We ran r2SCAN on a Ga atom (with a share of the trapped electrons; neighbours O at 1.84, 1.84 and 1.95 Å; nearest metal In at 2.68 Å; 1.63 Å from the defect) at an O vacancy (charge 0; the missing O was bonded to 1 In and 2 Ga; nearest metals In at 1.6 Å, Ga at 1.6 Å, Ga at 2.5 Å, Ga at 3.3 Å and Ga at 3.6 Å) in low-density a-InGaZnO4 (ρ = 4.75 g/cm³) (remark: not checked against measurements; a learned potential made the glass; includes a lasting rearrangement of the glass; with the core hole its sign may differ) and found that its initial-state Ga 1s binding-energy shift (relative to its element's mean in the defect-free film) is -0.26 eV and its initial-state Ga 1s binding-energy shift (relative to the same atom without the defect) is -0.19 eV.